DFT results

glassy Ga2O3, Ga atom (bonded to 5 O; 3.83 Å from the defect) at interstitial H (charge -1; as H on metal; nearest metals Ga at 1.6 Å, Ga at 2.8 Å, Ga at 2.9 Å, Ga at 3.0 Å and Ga at 3.2 Å)
functional: r²SCAN
remark: such values missed their lab check; a learned potential made the glass; usually not the lowest form at this charge
⁷¹Ga quadrupole coupling C_Q (eQV_zz/h): 21.3 MHz
EFG asymmetry parameter η: 0.56

amorphous Ga-Zn-O with Ga:Zn = 2:1, Ga atom (bonded to 4 O at 1.84 to 1.89 Å) (the higher in coupling of 2 such), defect-free, quenched sample 4
functional: LAK on r2SCAN geometries
remark: such values missed their lab check; a learned potential made the glass
⁷¹Ga quadrupole coupling C_Q (eQV_zz/h): 25.0 MHz

amorphous In-Ga-O with In:Ga = 1:5, Ga atom (bonded to 4 O; 3.91 Å from the defect) at an O vacancy (charge 0; the missing O was bonded to 3 Ga; nearest metals Ga at 1.9 Å, Ga at 2.2 Å, Ga at 2.4 Å, Ga at 2.6 Å and Ga at 3.9 Å)
functional: r²SCAN
remark: such values missed their lab check; a learned potential made the glass
⁷¹Ga quadrupole coupling C_Q (eQV_zz/h): 22.9 MHz
EFG asymmetry parameter η: 0.65

amorphous Ga-Zn-O with Ga:Zn = 5:1, Ga atom (bonded to 5 O at 1.92 to 1.97 Å), defect-free, quenched sample 4
functional: LAK on r2SCAN geometries
remark: such values missed their lab check; a learned potential made the glass
⁷¹Ga quadrupole coupling C_Q (eQV_zz/h): 22.4 MHz

amorphous In-Ga-O with In:Ga = 1:2, Ga atom (bonded to 4 O; 2.60 Å from the defect) at interstitial H (charge +1; as a hydroxyl; nearest metals Ga at 2.6 Å, Ga at 2.6 Å, Ga at 2.7 Å, Ga at 3.1 Å and In at 3.3 Å)
functional: LAK on r2SCAN geometries
remark: such values missed their lab check; a learned potential made the glass; includes a lasting rearrangement of the glass
⁷¹Ga quadrupole coupling C_Q (eQV_zz/h): -28.3 MHz

amorphous Ga-Zn oxide (Ga:Zn = 1:1), Ga atom (with a share of the trapped electrons; neighbours O at 1.83, 1.99 and 1.99 Å; nearest metal Zn at 2.52 Å; 3.05 Å from the defect) at interstitial H (charge -1; as a hydroxyl; nearest metals Zn at 2.3 Å, Zn at 2.5 Å, Zn at 2.6 Å, Zn at 2.6 Å and Ga at 2.8 Å)
functional: HSE06 on r2SCAN geometries
remark: such values missed their lab check; a learned potential made the glass; metals trap two of the electrons
⁷¹Ga quadrupole coupling C_Q (eQV_zz/h): -27.7 MHz
EFG asymmetry parameter η: 0.37

amorphous InGaZnO_x (In/Ga/Zn molar ratio 1/4/1), Ga atom (bonded to 5 O; 3.28 Å from the defect) at interstitial H (charge -1; as H on metal; nearest metals Ga at 1.7 Å, Zn at 1.9 Å, Ga at 2.5 Å, Ga at 2.6 Å and Ga at 3.2 Å)
functional: r²SCAN
remark: such values missed their lab check; a learned potential made the glass; usually not the lowest form at this charge
⁷¹Ga quadrupole coupling C_Q (eQV_zz/h): -15.9 MHz
EFG asymmetry parameter η: 0.13